Calculated properties

Crystal  Symmetry  Case  Theory  Remark  Result
Rh5CuAl4  P4/mmm, no. 123  (110) slab, 6.3 Å thick  r²SCAN  -  average nearest-neighbor distance 2.517 angstrom; slab thickness between the outermost nuclei 4.259 angstrom; shortest interatomic distance 2.458 angstrom
MnPd10  C2/m, no. 12  (001) slab, 5.9 Å thick  PBEsol  -  average nearest-neighbor distance 2.625 angstrom; slab thickness between the outermost nuclei 4.970 angstrom; shortest interatomic distance 2.549 angstrom
Y3N2  R-3m, no. 166  (11-20) slab, 3.5 Å thick  r²SCAN  -  average nearest-neighbor distance 2.185 angstrom; slab thickness between the outermost nuclei 1.854 angstrom; shortest interatomic distance 2.162 angstrom
ordered Zr0.5Ti0.5O2  P-421m, no. 113  (100) slab, 4.7 Å thick  PBEsol  -  average nearest-neighbor distance 1.859 angstrom; slab thickness between the outermost nuclei 4.267 angstrom; shortest interatomic distance 1.809 angstrom
Ga3Al2P3Sb2  R3m  (11-20) surface, 6.1 Å film  r²SCAN  -  average nearest-neighbor distance 2.405 angstrom; slab thickness between the outermost nuclei 4.946 angstrom; shortest interatomic distance 2.318 angstrom
IrSn4  Ccce, no. 68  (010) slab, 11.5 Å thick  r²SCAN  -  average nearest-neighbor distance 2.738 angstrom; slab thickness between the outermost nuclei 8.859 angstrom; shortest interatomic distance 2.694 angstrom
AgTlS  Pnma  (010) surface, 8.7 Å film  PBEsol  -  average nearest-neighbor distance 2.585 angstrom; slab thickness between the outermost nuclei 6.815 angstrom; shortest interatomic distance 2.333 angstrom
BaCu8P4  P-1, no. 2  (100) slab, 5.0 Å thick  r²SCAN  -  average nearest-neighbor distance 2.375 angstrom; slab thickness between the outermost nuclei 4.520 angstrom; shortest interatomic distance 2.251 angstrom
InGa2BAs4  R3m, no. 160  (11-20) slab, 7.8 Å thick  r²SCAN  -  average nearest-neighbor distance 2.312 angstrom; slab thickness between the outermost nuclei 6.910 angstrom; shortest interatomic distance 2.032 angstrom
ScMnRuSi2  I-4m2  (100) surface, 5.8 Å film  r²SCAN  -  average nearest-neighbor distance 2.450 angstrom; slab thickness between the outermost nuclei 4.224 angstrom; shortest interatomic distance 2.299 angstrom
HfTiSSe3  Pm, no. 6  freestanding sheet, 3-layer  r2SCAN+D3(BJ)  -  average nearest-neighbor distance 2.522 angstrom; thickness between the outermost atoms 15.30 angstrom; mean interlayer spacing ⟨d⟩ 6.066 angstrom
Ti6CoCu5  C2/m, no. 12  (001) slab, 18.9 Å thick  PBEsol  -  average nearest-neighbor distance 2.503 angstrom; slab thickness between the outermost nuclei 16.80 angstrom; shortest interatomic distance 2.313 angstrom
GaAl2BP4  P3m1  (11-20) surface, 9.2 Å film  HSE06  -  average nearest-neighbor distance 2.178 angstrom; slab thickness between the outermost nuclei 8.131 angstrom; shortest interatomic distance 1.885 angstrom
BiTaO4  Cm, no. 8  (010) slab, 3.9 Å thick  HSE06  -  average nearest-neighbor distance 1.918 angstrom; slab thickness between the outermost nuclei 2.782 angstrom; shortest interatomic distance 1.860 angstrom
Hf2CuGe  P21/m, no. 11  (110) slab, 9.0 Å thick  PBEsol  -  average nearest-neighbor distance 2.548 angstrom; slab thickness between the outermost nuclei 8.433 angstrom; shortest interatomic distance 2.397 angstrom
Ag2HgGeS3Te  Cm, no. 8  (010) slab, 4.0 Å thick  HSE06  -  average nearest-neighbor distance 2.302 angstrom; slab thickness between the outermost nuclei 3.893 angstrom; shortest interatomic distance 2.121 angstrom
ErFe2Si2  I4/mmm  (100) surface, 5.8 Å film  PBEsol  -  average nearest-neighbor distance 2.357 angstrom; slab thickness between the outermost nuclei 4.112 angstrom; shortest interatomic distance 2.167 angstrom
SbVO4  P21/c, no. 14  (001) slab, 7.7 Å thick  PBEsol  not the ground state  average nearest-neighbor distance 1.862 angstrom; slab thickness between the outermost nuclei 6.469 angstrom; shortest interatomic distance 1.672 angstrom
Ta5Rh4Pd  P4/mmm, no. 123  (101) slab, 11.2 Å thick  r²SCAN  -  average nearest-neighbor distance 2.694 angstrom; slab thickness between the outermost nuclei 10.39 angstrom; shortest interatomic distance 2.613 angstrom
ScNi2Sb  Fm-3m, no. 225  (110) slab, 4.4 Å thick  PBEsol  -  average nearest-neighbor distance 2.527 angstrom; slab thickness between the outermost nuclei 2.515 angstrom; shortest interatomic distance 2.499 angstrom
Ta2AuAl  -  film, in (110) orientation,, approximately 8 Å thick, with Sn on the outermost Al sites  PBEsol  -  average nearest-neighbor distance 2.748 angstrom; thickness between the outermost atoms 7.007 angstrom; first-neighbor distance from a substitutional site to the film's host atoms 2.928 angstrom
HfSe  I41md, no. 109  (100) slab, 7.0 Å thick  r²SCAN  -  average nearest-neighbor distance 2.660 angstrom; slab thickness between the outermost nuclei 5.760 angstrom; shortest interatomic distance 2.566 angstrom
SrNiCu2Ga4  R-3m, no. 166  (10-10) slab, 4.7 Å thick  r²SCAN  -  average nearest-neighbor distance 2.491 angstrom; slab thickness between the outermost nuclei 4.584 angstrom; shortest interatomic distance 2.290 angstrom
SrWO4  P2/c, no. 13  (010) slab, 11.6 Å thick  PBEsol  -  average nearest-neighbor distance 1.897 angstrom; slab thickness between the outermost nuclei 10.58 angstrom; shortest interatomic distance 1.769 angstrom